Computed values

| Compound | Case | Functional | Remark | Lower limit of log_10[R_uptake(Ru(0001))/R_uptake(SiOCH)] at 250 °C | Lower limit of log_10[R_uptake(Ru(0001))/R_uptake(SiOCH)] at 350 °C | Orders of magnitude by which uptake on Ru(0001) is faster than on SiOCH at 250 °C, upper limit | Orders of magnitude by which uptake on Ru(0001) is faster than on SiOCH at 350 °C, upper limit |
|---|---|---|---|---|---|---|---|
| Ru(0001) (bare) versus SiOCH, represented by methylated amorphous SiO₂ with 2.8 Si–CH₃ and 1.4 OH per nm² | initial uptake of tricarbonyl(trimethylenemethane)ruthenium after the inhibitor 1,3-dimethylimidazol-2-ylidene (100 Pa; a full layer wherever it stays), precursor pressure at the surface 10 Pa | transition-state theory on rev-vdW-DF2//r2SCAN+rVV10 (no better than guessing on published processes) | this method missed its lab check on sticking probabilities; first steps on ideal surfaces, not a film's selectivity; one patch of a glass that a learned potential made; the limits are for a further step that takes 1 s or no time; the slab may have a lower form; this approach missed its lab check on selectivity; uptake on Ru(0001) may be too low; uptake on SiOCH may be too low | -31.7 | -26.7 | -29.3 | -22.5 |